Calculated properties

1. tetragonal BaAuSn3 in I4mm: r2SCAN highest phonon frequency 161 cm-1, mean phonon frequency 91 cm-1, Debye temperature of the mean phonon frequency 175 K, widest phonon gap 0 cm-1, zero point energy 17.0 meV/atom, isochoric specific heat at 298 K 0.177 J/(g K)
2. MgSn(BO3)2 in R-3: r2SCAN electron Frohlich coupling 2.28, electron polaron binding 181 meV, electron polaron mass 1.1 m_e, hole Frohlich coupling 5.35, hole polaron binding 446 meV, mean longitudinal polar phonon 78 meV